First-principles data

r2SCAN+rVV10+SOC predicts that an adatom of S on the S face on free-standing monolayer WSSe (Janus 2H) (remark: such values missed their lab check) has a (0/-) defect level above the top of the valence band of 1.98 eV, a (0/-) defect level below the bottom of the conduction band of -0.40 eV and a (0/-1) transition level referenced to vacuum of -3.44 eV.
r2SCAN gives the Σ37 (743)[-111] symmetric tilt grain boundary in CsCl-type RhAl (remark: not checked against measurements; may depend on the cell's size) a GBE of 1.273 J/m2 and a V_exc per unit area of 0.29 Å.
r2SCAN with a full core hole gives an O atom (neighbours Ga at 1.89 Å (which has 4 O), Ga at 1.90 Å (4 O), Ga at 1.97 Å (4 O); 3.83 Å from the defect) at an O vacancy (charge +2; the missing O was bonded to 2 In and 1 Ga; nearest metals In at 2.5 Å, Ga at 3.0 Å, In at 3.0 Å, Zn at 3.1 Å and In at 3.3 Å) in a-InGaZnO4 at a low density of 5.53 g/cm³ (broadened by 1 eV, energy scale aligned to the experimental peak of ZnO) (remark: not checked against measurements; a learned potential made the glass) an O K-edge σ_abs at peak 1 of 2 of 1.56 Mb and an oxygen K-edge photoabsorption cross section at peak 2 of 2 of 0.59 Mb.
r2SCAN predicts that tetragonal SnO2 (P42/mnm) with 2.08% of the O atoms replaced by Cl (1.1×10²¹ cm⁻³) (neutral dopant superlattice, r2SCAN cell parameters of the undoped host, mm2 (C2v) symmetry at the dopant, SOC excluded) (remark: not checked against measurements; another form is close in energy, and other methods may prefer it) has an εF − εc of 1.286 eV.
r2SCAN+rVV10 predicts that cluster of 2 Ir atoms on Mo(110) (lowest in energy among the heaped or upright isomers) has a r_min(Ir-Ir) within the cluster of 2.30 Å, a shortest distance to a surface Mo atom of 2.44 Å, a Bader charge transfer from the cluster to the support (positive when the cluster loses electrons) of -0.95 e, a μ_spin(cluster), Hirshfeld of 1.5 μ_B and a cluster adhesion energy referenced to the unrelaxed gas-phase cluster in its supported shape (positive means bound) of 6.66 eV.
PBEsol gives wurtzite AlN with Ca on 4.17% of the cation sites and Ti on 4.17% of the cation sites (stress-free, one quasi-random Al44Ca2Ti2N48 cell, single domain) (remark: not checked against measurements) a stiffness matrix element C11 of 346 GPa, a stiffness matrix element C12 of 137 GPa, a stiffness matrix element C13 of 113 GPa, a stiffness matrix element C33 of 307 GPa and a stiffness matrix element C44 of 102 GPa.
transition-state theory on r2SCAN+rVV10 gives the reaction OH* + BuPO3H2 → O2P(OH)Bu* + H2O (BuPO3H2 = butylphosphonic acid) on methylated amorphous SiO2 as a model for SiOCH, with 2.8 Si–CH3 nm⁻² and 1.4 OH nm⁻² (cell footprint 1.45 nm², gas pressure set to 10 Pa) (remark: this method missed its lab check on sticking probabilities; one patch of a glass that a learned potential made; the slab may have a lower form) an Arrhenius Ea of the reaction from the adsorbed state at 250 °C of 0.79 eV, a log10 A (s⁻¹), reaction from the adsorbed state, 250 °C of 11.7, a log10 of the first-order rate constant for reaction of the adsorbed species, in s⁻¹, at 250 °C of 4.1, a log10 kr (reverse reaction, kr in s⁻¹) at 250 °C of 7.9 and a log10 of the reactive sticking probability at 250 °C of -3.8.
LAK on r2SCAN geometries gives a Ga atom (bonded to 5 O at 1.86 to 2.11 Å) in amorphous Ga-Zn-O with Ga:Zn = 1:1 (quenched, defect-free, sample ID 2) (remark: such values missed their lab check; a learned potential made the glass) a ⁷¹Ga NMR quadrupolar coupling parameter C_Q of -15.2 MHz.
harmonic transition-state theory on rev-vdW-DF2 predicts that CH3CH2CH2CH3* dissociation to CH3CH2CH2CH2* + H* at the (10-11) surface of ruthenium (remark: this method missed its lab check on barriers) has a log10(kf/s⁻¹) at 200 °C of 7.7, a log10(kf/s⁻¹) at 300 °C of 8.5, a log10(kf/s⁻¹) at 400 °C of 9.0, a log10 of the backward rate constant in site⁻¹ s⁻¹ at 300 °C and unit coverages of 3.8 and a reactive sticking coefficient at 300 °C (log10) of -2.2.
HISS gives near-interface oxygen vacancy in a-Al2O3/a-InGaZnO4 (mixed In/Zn coordination (2 In, 2 Zn), 1.6 Å inside a-InGaZnO4 from interface 2) (remark: one site in one model; one charge is only metastable; the glass itself may hold the carrier; includes a wider rearrangement of the stack; not converged with the cell's size; a lower structure may be missing; the same calculation in HSE06 missed its lab check) a thermodynamic transition level ε(+2/+1) relative to the valence band maximum of amorphous InGaZnO4 of 3.93 eV.
r2SCAN predicts that S at the Si position (S_Si) in zinc-blende Si0.5Ge0.5 (atomically ordered alloy, global-minimum geometry for each charge state q) (remark: not checked against measurements) has a (2+/+) defect level above the top of the valence band of 0.11 eV, a d(ET − EV)/dp, +2/+1 level of -1 meV/GPa and a d[EC − ε(+2/+1)]/dP of -16 meV/GPa.
transition-state theory on optB88-vdW//r2SCAN+rVV10 gives MoO2Cl2 adsorbed on a full inhibitor layer of hexamethyldisilazane (bound by SiMe3(NHSiMe3) → Si2C6H18N* + ½ H2; 1.7 per nm²) on clean TiN(100) (1.78 nm² supercell) (remark: not checked against measurements; its electronic state is in doubt; with estimated vibrations) an Arrhenius Ea for molecular desorption at 400 °C of 3.22 eV, a log10 of the first-order rate constant for molecular desorption in s⁻¹ at 250 °C of -11.9, a log10 of the first-order rate constant for molecular desorption in s⁻¹ at 400 °C of -5.0 and a log10 of the first-order rate constant for molecular desorption in s⁻¹ at 550 °C of -0.6.
RPBE gives a 4-atom Pt cluster on Co(0001) (lowest form found, unreacted with the surface) (remark: the same calculation in r2SCAN+rVV10 missed its lab check; a larger cell may hold a lower, longer shape) a cluster binding energy per atom vs. separated adatoms on the surface (positive = bound) of 0.25 eV, a dissociation energy for loss of one atom as an isolated adatom of 0.19 eV, an E/atom above the bulk metal of 0.19 eV, an Eb = (E_slab + n E_atom − E_cluster/slab)/n of 4.64 eV and an energy cost of dividing into two surface-bound clusters with 2 and 2 atoms of 0.56 eV.
r2SCAN gives an O vacancy near the interface of amorphous HfO2 on amorphous In2O3 (0.0 Å into the amorphous HfO2 from interface 1, at a site bonded to 3 Hf + 1 In) (remark: one site in one model; shallow levels aren't counted; a lower structure may be missing) a charge state stable throughout the band gap of amorphous In2O3 of 2 e.
LAK on r2SCAN geometries gives an O atom (bonded to 2 Ga and 1 Zn at 1.87 to 1.96 Å) in amorphous oxide with a metal composition of In:Ga:Zn = 1:3:2 (quenched, defect-free, sample ID 2) (remark: such values missed their lab check; a learned potential made the glass) a ¹⁷O quadrupole coupling C_Q (eQV_zz/h) of 5.11 MHz.
r2SCAN+rVV10 gives NiAl (110) surface, bare before adsorption, with 8.7 × 10¹⁴ S atoms/cm² adsorbed (0.92 nm² surface cell) (remark: a rebuilt layer, which a real surface needn't reach; from a provisional projection) an initial mean ICOHP of the Al–Ni back bonds that survive modification, for surface Al that ends up lifted and bonded to 3 added S of -1.63 eV and an avg. intact Al-Ni back-bond ICOHP (after modification, lifted surface Al bonded to 3 added S) of -1.06 eV.